First-principles data

Q: What does PET-OMat-S (machine-learned potential) give for Hf₂Pb₃S₇ [I4/mmm]?
A: The volume is 25.1 Å³ per atom.

Q: What does PBEsol+D3 give for Cu2Al3 [P-3m1] (+1.6% biaxial strain in the (10-10) plane)?
A: The density of states within about 0.2 eV of the Fermi level is 0.276 states/eV per atom.

Q: What does MS2 give for NiP₂Si [P4̄m2] (+1% equibiaxial strain in (001), other strain components zero)?
A: The density of states within about 0.2 eV of the Fermi level is 0.415 states/eV per atom and the mean Fermi velocity is 4.854 10⁵ m/s.

Q: What does SevenNet-l3i5 (machine-learned potential) give for Ag₃Co₃CuRh [P4̄m2] (-2.25% equibiaxial strain in (110), other strain components zero)?
A: The energy relative to the unstrained cell is 16.00 meV/atom and the mean in-plane stress, positive in tension is -8.568 GPa.

Task: estimate the PBEsol result for PdRh₅ [P3̄m1].
Answer: formation energy 0.02 eV per atom

Task: estimate the HISS result for Mg₅Zn [Amm2].
Answer: volume 21.3 Å³ per atom

Q: What does r²SCAN+D3(BJ) give for Se₄SnTe [C2/m]?
A: The mean distance from the Sn site to its 6 nearest neighbours is 2.727 Å.

Q: What does r2SCAN give for Al₂As₃In [Imm2] (-1% strain applied along the [001] axis)?
A: The volume is 24.5 Å³ per atom.

Task: estimate the OFR2 result for Cu₂HgS₄Si [I4̄2m] (at 6 gigapascals).
Answer: volume 17.8 Å³ per atom

Task: estimate the MACE-MPA-0 (machine-learned potential) result for Li₂MgS₄Sn [Pc].
Answer: shear modulus (Hill average) 16.76 GPa, Young's modulus (Hill average) 43.21 GPa, Poisson's ratio (Hill average) 0.289, longitudinal speed of sound in a polycrystal 4.663 km/s, transverse speed of sound in a polycrystal 2.542 km/s and elastic Debye temperature 297.6 K

Q: What does r2SCAN give for Al₄GeRu₆Si [C2/m]?
A: The reflectance at 589 nm is 24.75 %, the refractive index at 589 nm is 2.303, the extinction coefficient at 589 nm is 1.154, the refractive index at 193 nm is 2.579 and the extinction coefficient at 193 nm is 1.149.

Task: estimate the optB88-vdW result for ordered TiSe₁.₇₅Te₀.₂₅ [P3m1].
Answer: computed band gap 0.00 eV

Task: estimate the rev-vdW-DF2 result for HfS₆TaV [R3] (fixed VHfTaSe₆ cell).
Answer: computed band gap 0.00 eV

Q: What does PBEsol give for Nb₁₀W [C2/m] (fixed WMo₁₀ cell)?
A: The computed band gap is 0.00 eV.

Q: What does PBEsol give for Au₂CeGa₂ [I4/mmm] (remark: doubtful)?
A: The lattice constant c is 10.11 Å.

Task: estimate the r2SCAN result for RuCoPbO6 [P312] (-2.25% uniaxial strain along [0001]).
Answer: lattice constant a 5.057 Å, lattice constant c 4.788 Å, density 7.253 g/cm³, mean distance to the nearest neighbour 1.925 Å, shortest distance from Ru to its first shell of neighbours 1.914 Å and longest distance from Ru to its first shell of neighbours 1.914 Å